Computed values

| compound | case | functional | remark | NQCC C_Q for ¹⁷O [MHz] |
|---|---|---|---|---|
| low-density amorphous InGaZnO₄ (4.75 g/cm³) | O atom (bonded to 1 In, 2 Ga and 1 Zn at 1.88 to 2.61 Å), defect-free, quenched sample 4 | HSE06 on r²SCAN geometries | such values missed their lab check; a learned potential made the glass | 2.70 |